Task: estimate the DFT (PBEsol) result for Sr5ZrNb3Te6 (I4/mmm).
Answer: V/N 30.5 Å³/atom

Task: estimate the r2SCAN meta-GGA result for orthorhombic BaTa₈Se₅ (Cmmm, #65).
Answer: net magnetic moment μ 0.00 μ_B/atom

Task: estimate the r2SCAN meta-GGA result for tetragonal MgHfZr₂N₄ (P4/mmm, #123).
Answer: net magnetic moment μ 0.00 μ_B/atom

Task: estimate the r2SCAN+rVV10 result for monoclinic TaSbO₅ (Cc, #9).
Answer: V/N 11.6 Å³/atom

Q: What does r2SCAN meta-GGA give for tetragonal ordered Co₃Ge₀.₄Si₀.₆ (P4/mmm, #123)?
A: The formation energy per atom is -0.13 eV atom⁻¹.

Task: estimate the HSE06 hybrid DFT result for rhombohedral SrPbS₂ (R3̄m, #166).
Answer: valence band complexity factor Nv*K* from HSE06 0.9, smallest principal hole effective mass (HSE06) 0.39 m_0, largest principal hole effective mass (HSE06) 0.41 m_0, minimum vertical separation between the two highest valence bands near the VBM (HSE06) 1.02 eV, assured HSE06 complexity factor for holes 0.9 and assured hole DOS mass mdh calculated with the HSE06 hybrid functional 0.38 m_0

Task: estimate the r2SCAN meta-GGA result for monoclinic Cs₂BeSiTe₄ (C2, #5).
Answer: rigidity modulus 6 GPa and elastic modulus (E) 16 GPa

Q: What does HSE06, as a correction to r2SCAN+rVV10 give for a (1 0 0) slab of tetragonal LiCu₂TaS₄ (P4̄2m, #111) (against: water)?
A: The HSE06 ionization potential is 5.39 eV and the electron affinity χ calculated with HSE06 is 2.53 eV.

Q: What does PET-MAD corrected by r2SCAN, by classical dynamics give for tetragonal LuBi₃O₆ (I4̄2m, #121) (element: O, temperature: 1200, vacancies: 2) (remark: from a line fitted to a curved Arrhenius plot)?
A: The activation energy of oxygen self-diffusion with 2% vacancies on the oxygen sublattice from molecular dynamics with a DFT-corrected interatomic potential is 0.71 eV.

Q: What does G0W0@r2SCAN give for orthorhombic ZnBe₂S₃ (Cmc2₁, #36) (start: r²SCAN)?
A: The min. Eg^dir (G0W0, r2SCAN start) is 5.58 eV and the direct QP gap minus fundamental QP gap (G_0W_0 from r2SCAN) is 0.17 eV.

Task: estimate the G0W0 with spin-orbit coupling result for rhombohedral BaHf(BO₃)₂ (R3̄, #148).
Answer: calculated bandgap 7.72 eV

Q: What does r2SCAN+rVV10 give for rhombohedral Mg₃SnTe₂I₄ (R3̄m, #166)?
A: The V/N is 32.5 Å³/atom.

Task: estimate the r2SCAN meta-GGA result for MoGeSi (Cmcm).
Answer: formation energy per atom -0.26 eV atom⁻¹

Task: estimate the r2SCAN+D4 result for monoclinic AsPSe₃ (P2₁/c, #14).
Answer: bulk modulus B 16 GPa

Q: What does r2SCANh give for monoclinic In₂GeS₄ (C2/m, #12)?
A: The V/N is 22.2 Å³/atom.

Task: estimate the G0W0 with spin-orbit coupling result for rock-salt magnesium selenide.
Answer: calculated bandgap 3.40 eV
In experiments on MgSe (zinc blende, F-43m), the band gap is 4.05 eV (300 K).

Q: What does r2SCAN meta-GGA give for a (101̄0) slab of hexagonal aluminum selenide (Al₂Se₃) (P6₁, #169)?
A: The ionization energy is 6.01 eV.

Q: What does r2SCAN+rVV10 give for a (1 0 0) slab of orthorhombic perovskite YGaO₃?
A: The surface formation energy is 1.79 J/m2.

Q: What does HSE06 hybrid DFT give for monoclinic nickel phosphorus trisulfide (NiPS₃) (C2/m, #12)?
A: The calculated lowest direct bandgap is 3.00 eV.
In experiments on it, the optical gap is 1.6 eV (monoclinic).

Q: What does r2SCAN meta-GGA give for V11S20 (C2/m) (remark: the magnetic order is undecided)?
A: The net magnetic moment μ is 0.48 μ_B/atom.

Q: What does r2SCAN meta-GGA give for SrCa3Y2Hf8Cu3Te6 (I4/mmm)?
A: The V/N is 25.6 Å³/atom.

Task: estimate the r2SCAN meta-GGA result for tetragonal Ba₃Ag₂Sc₂O₅Te₂ (I4/mmm, #139).
Answer: electronic contribution to the dielectric constant 5.89, frequency of the lowest Γ-point optical mode 46 cm⁻¹ and highest phonon frequency at Γ with the non-analytical term correction 798 cm⁻¹

Q: What does G0W0@HSE06 give for tetragonal ordered In₀.₈Ga₀.₂As (I4̄m2, #119) (start: HSE06, carriers: electrons)?
A: The electron effective mass m* from single-shot GW along the axis of smallest mass is 0.04 m_0, the G0W0 electron effective mass along the heaviest direction is 0.04 m_0, the assured electron density-of-states effective mass (G0W0) is 0.03 m_0, the G₀W₀ conduction-band complexity factor is 0.8 and the assured electron complexity factor (G0W0) is 0.8.

Task: estimate the DFT (PBEsol) result for hexagonal NpPt₃ (P6₃/mmc, #194).
Answer: V/N 17.2 Å³/atom

Task: estimate the r2SCAN meta-GGA result for the (118) surface of Fe4Co (I4/mmm).
Answer: surface formation energy 2.89 J/m2

Q: What does HSE06 without spin-orbit coupling, averaged at 300 K, over all directions give for monoclinic Zn₄GaAlAs₂Se₄ (P2, #3) (carriers: holes)?
A: The HSE06 mean hole effective mass without spin-orbit coupling is 0.60 m_0.

Q: What does r2SCAN meta-GGA give for monoclinic LiVO3 (C2/c)?
A: The crystal elongation from the Wulff construction is 1.45, the equilibrium crystal shape (ECS) flatness is 1.02, the fraction of the Wulff shape covered by the predominant {hkl} family is 58 %, the weighted surface energy γ̄ (Wulff shape) is 0.40 J/m2, the formation energy at a particle size of 5 nm is -2.487 eV atom⁻¹ and the equilibrium crystal shape (ECS) sphericity Ψ is 0.87.

Task: estimate the r2SCAN meta-GGA result for orthorhombic KMgB₃O₆ (C222₁, #20).
Answer: V/N 13.5 Å³/atom

Q: What does r2SCAN meta-GGA give for orthorhombic NiHf₃₁O₆₄ (Cmm2, #35)?
A: The density is 10.31 g/cm^3, the E_hull (compound itself excluded from the hull) is 63 meV/atom and the cohesive energy Ec is 7.65 eV atom⁻¹.

Q: What does r2SCAN meta-GGA give for the (110) surface of ScPd (Pm-3m)?
A: The WF is 3.61 eV.

Q: What does DFT (PBEsol) give for trigonal Sc₉Sb₃N₈ (P3̄m1, #164)?
A: The formation energy per atom is -1.73 eV atom⁻¹.

Task: estimate the r2SCAN meta-GGA result for Hf3ReSi3 (Cmcm).
Answer: V/N 16.6 Å³/atom